## germanium dioxide (C2/c)
r2SCAN results
modulus of rigidity: 27 GPa
elastic modulus (E): 63 GPa
observed: GeO2 (amorphous): Young's modulus 43 GPa; GeO2 (tetragonal, P42/mnm): shear modulus 150 GPa (isotropic average)

## mercury polonide (F-43m)
r²SCAN+rVV10 results
modulus of rigidity: 10 GPa
elastic modulus (E): 28 GPa